First-principles data

[r2SCAN] ScTi2Co3 (space group P4/mmm, #123): formation energy from the elements = -0.4 eV/atom
[r2SCAN] LaPdSn2 (space group Cmcm): formation energy from the elements = -0.8 eV/atom
[r2SCAN+rVV10] RbSbTe2 (space group R-3m, #166): formation energy from the elements = -0.6 eV/atom
[r2SCAN+U] SnVO(PO4) (space group P-1): formation energy from the elements = -2.3 eV/atom
[r2SCAN] HfMn (space group Fd-3m): formation energy from the elements = -0.1 eV/atom
[r2SCAN] Ba3(BO3)2 (space group R-3c, #167): formation energy from the elements = -3.0 eV/atom
[r2SCAN] MgZnTi2O6 (space group R3, #146): formation energy from the elements = -3.0 eV/atom
[r2SCAN] Ba2CaTeO6 (space group Fm-3m, #225): formation energy from the elements = -2.6 eV/atom
[r2SCAN] InIrO4 (space group P2/c, #13): formation energy from the elements = -1.2 eV/atom
[r2SCAN] Mo3CoB3 (space group Cmcm, #63): formation energy from the elements = -0.5 eV/atom
[r2SCAN+rVV10] YBr2Cl (space group C2/m, #12): formation energy from the elements = -2.3 eV/atom
[r2SCAN+U] Li2Mn3F8 (space group P-1): formation energy from the elements = -3.0 eV/atom
[r2SCAN] TiV2C3 (space group C2/m, #12): formation energy from the elements = -0.7 eV/atom
[r2SCAN+rVV10] HfOS (space group P2_13, #198): formation energy from the elements = -2.9 eV/atom
[r2SCAN+rVV10] K3Au3As2 (space group R-3m, #166): formation energy from the elements = -0.5 eV/atom
[r2SCAN] RbSc5Te8 (space group C2/m, #12): formation energy from the elements = -1.5 eV/atom